Within DFT-r2SCAN, Sr3CrTi2O9 (P-3m1) is found to have a minimum Cr–O interatomic distance of 1.91 angstrom, a minimum Ti–O interatomic distance of 1.95 angstrom and a minimum Sr–O interatomic distance of 2.73 angstrom.

Sc5TaN6 (C2/m) was studied in DFT-r2SCAN, where its minimum Ta–N interatomic distance equals 2.17 angstrom and its minimum Sc–N interatomic distance equals 2.23 angstrom.

NiZrSnS3 (P2_1/m) was studied in r²SCAN+rVV10, where its minimum Ni–S interatomic distance equals 2.22 angstrom, its minimum Zr–S interatomic distance equals 2.51 angstrom and its minimum Sn–S interatomic distance equals 2.77 angstrom.

SrZnSbO (P3m1) was studied in r²SCAN+rVV10, where its minimum Zn–O interatomic distance equals 1.88 angstrom, its minimum Sr–O interatomic distance equals 2.40 angstrom and its minimum Zn–Sb interatomic distance equals 2.67 angstrom.